{"formula": "Ag2Ni", "sg": "I4/mmm, #139", "xc": "EAM (force field)", "remark": "without LO-TO splitting", "top optical phonon [cm⁻¹]": 198}
{"formula": "cubic antiperovskite Ba3NAs", "case": "under uniaxial strain of +1% in the [111] direction", "xc": "PET-OMat-S (machine-learned potential)", "remark": "without LO-TO splitting", "top optical phonon [cm⁻¹]": 117}
{"formula": "AuGaSe2", "sg": "P3m1", "xc": "DFT (PBE)", "lattice constant a [Å]": 4.263, "lattice constant c [Å]": 6.818, "density [g/cm³]": 6.572, "mean distance to the nearest neighbour [Å]": 2.515, "shortest distance from Au to its first shell of neighbours [Å]": 2.507, "longest distance from Au to its first shell of neighbours [Å]": 2.507}
{"formula": "Ni4GeSi3", "sg": "R3, #146", "case": "(0001)-plane biaxial strain: -0.5%", "xc": "DFT (PBE)", "density of states within about 0.2 eV of the Fermi level [states/eV per atom]": 0.363, "energy relative to the unstrained cell [meV/atom]": 0.445, "mean in-plane stress, positive in tension [GPa]": -1.199}
{"formula": "niobium phosphide", "sg": "I4_1md, #109", "xc": "SevenNet-0 (machine-learned potential)", "volume [Å³ per atom]": 16}
{"formula": "sodium cobalt silicate", "sg": "C2/m, #12", "xc": "DFT (PBE)", "remark": "doubtful: the gap is so narrow that the bands may be inverted", "mean electron mass [electron masses]": 3.07}
{"formula": "cobalt(II) orthosilicate", "sg": "Fd-3m, #227", "xc": "DFT-LDA", "calculated band gap [eV]": 0.0}
{"formula": "Pd2SrGe2", "sg": "I4/mmm, #139", "xc": "DFT-LDA", "energy of formation [eV per atom]": -0.8}
{"formula": "TiHf2N3", "sg": "C2/m, #12", "case": "Immm-ordered", "xc": "r2SCAN meta-GGA", "calculated band gap [eV]": 0.0}
{"formula": "CrNbP", "sg": "Pnma, #62", "xc": "DFT (PBE)", "energy of formation [eV per atom]": -0.7}
{"formula": "hafnium(IV) nitride", "sg": "I-43d, #220", "xc": "DFT (PBEsol)", "volume [Å³ per atom]": 15}
{"formula": "Nb2Ta3C5", "sg": "C2/m, #12", "xc": "DFT (PBEsol)", "density of states within about 0.2 eV of the Fermi level [states/eV per atom]": 0.340}